Calculated properties

elementary step CHCCHCCO* + * → CHCCHC* + CO* on Rh(100) / RPBE//rev-vdW-DF2 (remark: not checked against measurements) / reaction energy (each species adsorbed separately) -0.80 eV
surface reaction BF2_ads → BF_ads + F_ads on single-crystal Ir(100) / RPBE//rev-vdW-DF2 (remark: not checked against measurements) / reaction energy (each species adsorbed separately) 0.33 eV